Crystal & Case & Functional & Mean length of its Al-O bonds to the surface before the kick [Å] & Mean length of its F-Al bonds to the surface before the kick [Å] & Mean internal Al-F bond length of the group before the kick [Å] & net Bader charge on the group before the kick [e] & net atomic charge from Bader analysis of the Al atom about to be kicked [e] & Mean Bader charge ⟨q_Al⟩ of its bonding partners before the recoil [e] \\
\hline
fluorinated α-Al2O3(0001) slab with 15.3 nm⁻² bridging F & recoil ejection of AlF3 from the surface, kick along the outward normal to the group AlF3 as a whole with ligands that it shared with its neighbours, which has 3 Al-O and 3 F-Al bonds to the surface and whose Al lies 0.84 Å below the highest atom, 1.37 nm² cell at 0 K & r2SCAN & 1.92 & 1.84 & 1.76 & -0.06 & 2.52 & 2.53 \\